Computed values

cubic InAu<sub>6</sub>Ca in #200
functional: r²SCAN
average Ca Bader charge: 1.41 e
average Au Bader charge: -0.39 e
average In Bader charge: 0.91 e

triclinic Li<sub>3</sub>GaB<sub>2</sub>O<sub>6</sub> in #2
functional: r²SCAN
average Li Bader charge: 0.90 e
average Ga Bader charge: 1.97 e
average B Bader charge: 2.42 e
average O Bader charge: -1.58 e

monoclinic Nb<sub>4</sub>Ta<sub>2</sub>C<sub>3</sub>P<sub>3</sub> in #15
functional: r²SCAN
average Ta Bader charge: 1.72 e
average Nb Bader charge: 1.54 e
average C Bader charge: -1.90 e
average P Bader charge: -1.30 e

trigonal Ir<sub>2</sub>PdO<sub>6</sub> in #150
functional: r²SCAN
average Pd Bader charge: 1.48 e
average Ir Bader charge: 1.90 e
average O Bader charge: -0.88 e

monoclinic In<sub>2</sub>K<sub>4</sub>Si<sub>8</sub>O<sub>21</sub> in #14
functional: r²SCAN
average K Bader charge: 0.89 e
average In Bader charge: 2.05 e
average Si Bader charge: 3.33 e
average O Bader charge: -1.63 e

orthorhombic SnTe<sub>3</sub> in #63
functional: r²SCAN+rVV10
average Sn Bader charge: 0.71 e
average Te Bader charge: -0.24 e

trigonal LaBa<sub>2</sub>S<sub>3</sub> in #164
functional: r²SCAN+rVV10
average Ba Bader charge: 1.37 e
average La Bader charge: 1.73 e
average S Bader charge: -1.49 e

tetragonal Ru<sub>2</sub>MnV in #123
functional: r²SCAN
average V Bader charge: 1.18 e
average Mn Bader charge: 0.67 e
average Ru Bader charge: -0.93 e

SrPd3As in P4/nmm
functional: r²SCAN
average Sr Bader charge: 1.44 e
average Pd Bader charge: -0.38 e
average As Bader charge: -0.31 e

rhombohedral bismuth selenide in #167
functional: r²SCAN+rVV10
average Bi Bader charge: 1.20 e
average Se Bader charge: -0.80 e

tetragonal Ga<sub>2</sub>IrCoFe<sub>2</sub>Ti<sub>2</sub> in #115
functional: r²SCAN
average Ti Bader charge: 1.42 e
average Fe Bader charge: -0.36 e
average Co Bader charge: -0.81 e
average Ir Bader charge: -1.65 e
average Ga Bader charge: 0.18 e

monoclinic Au<sub>2</sub>PtBa<sub>2</sub> in #12
functional: r²SCAN
average Ba Bader charge: 1.32 e
average Pt Bader charge: -0.98 e
average Au Bader charge: -0.83 e

HfRh in Pnma
functional: r²SCAN
average Hf Bader charge: 1.63 e
average Rh Bader charge: -1.63 e

tetragonal Pd<sub>2</sub>CaAs<sub>2</sub> in #129
functional: r²SCAN
average Ca Bader charge: 1.46 e
average Pd Bader charge: -0.41 e
average As Bader charge: -0.32 e

monoclinic La<sub>6</sub>P<sub>3</sub>SeS<sub>2</sub> in #12
functional: r²SCAN+rVV10
average La Bader charge: 1.65 e
average P Bader charge: -1.83 e
average Se Bader charge: -1.42 e
average S Bader charge: -1.48 e

tetragonal W<sub>6</sub>TaTi in #123
functional: r²SCAN
average Ti Bader charge: 1.24 e
average Ta Bader charge: 0.76 e
average W Bader charge: -0.33 e

Ti4N in Cmmm
functional: r²SCAN
average Ti Bader charge: 0.50 e
average N Bader charge: -1.99 e

Rb3Zn2MnF9 in P-3m1
functional: r²SCAN+U
average Rb Bader charge: 0.90 e
average Zn Bader charge: 1.51 e
average Mn Bader charge: 1.65 e
average F Bader charge: -0.82 e

monoclinic CuGeSiP<sub>3</sub> in #8
functional: r²SCAN
average Cu Bader charge: 0.27 e
average Ge Bader charge: 0.74 e
average Si Bader charge: 2.03 e
average P Bader charge: -1.01 e

LaY2ScSe4 in P2/m
functional: r²SCAN
average La Bader charge: 1.49 e
average Y Bader charge: 1.71 e
average Sc Bader charge: 1.56 e
average Se Bader charge: -1.61 e

triclinic WTa<sub>3</sub>Ti<sub>2</sub> in #2
functional: r²SCAN
average Ti Bader charge: 1.08 e
average Ta Bader charge: -0.25 e
average W Bader charge: -1.41 e

NaFe3(PO4)3 in C2/c
functional: r²SCAN+U
average Na Bader charge: 0.90 e
average Fe Bader charge: 1.87 e
average P Bader charge: 3.88 e
average O Bader charge: -1.51 e

monoclinic AlPd<sub>2</sub>Sr<sub>3</sub> in #14
functional: r²SCAN
average Sr Bader charge: 1.23 e
average Pd Bader charge: -2.27 e
average Al Bader charge: 0.86 e

monoclinic LaSbO<sub>3</sub> in #11
functional: r²SCAN+rVV10
average La Bader charge: 2.20 e
average Sb Bader charge: 1.85 e
average O Bader charge: -1.35 e

monoclinic TiZr<sub>2</sub>Se<sub>4</sub> in #12
functional: r²SCAN
average Zr Bader charge: 1.74 e
average Ti Bader charge: 1.42 e
average Se Bader charge: -1.22 e

trigonal cesium hexachloroprotactinate(IV) in #164
functional: r²SCAN+rVV10
average Cs Bader charge: 0.88 e
average Pa Bader charge: 2.48 e
average Cl Bader charge: -0.71 e

orthorhombic In<sub>4</sub>AuSr in #51
functional: r²SCAN
average Sr Bader charge: 1.36 e
average Au Bader charge: -1.10 e
average In Bader charge: -0.07 e

rhombohedral MnBi<sub>2</sub>CaO<sub>6</sub> in #146
functional: r²SCAN+U
average Ca Bader charge: 1.56 e
average Bi Bader charge: 1.90 e
average Mn Bader charge: 2.01 e
average O Bader charge: -1.23 e

tetragonal Au<sub>3</sub>Cu<sub>4</sub>Ni in #139
functional: r²SCAN
average Ni Bader charge: 0.10 e
average Cu Bader charge: 0.28 e
average Au Bader charge: -0.40 e

rhombohedral KCdN<sub>3</sub>O<sub>6</sub> in #146
functional: r²SCAN
average K Bader charge: 0.92 e
average Cd Bader charge: 1.32 e
average N Bader charge: 0.49 e
average O Bader charge: -0.62 e

tetragonal InTiPd<sub>2</sub> in #123
functional: r²SCAN
average Pd Bader charge: -0.97 e
average Ti Bader charge: 1.54 e
average In Bader charge: 0.39 e

orthorhombic AlYGeO<sub>5</sub> in #55
functional: r²SCAN
average Y Bader charge: 2.28 e
average Al Bader charge: 2.59 e
average Ge Bader charge: 2.51 e
average O Bader charge: -1.48 e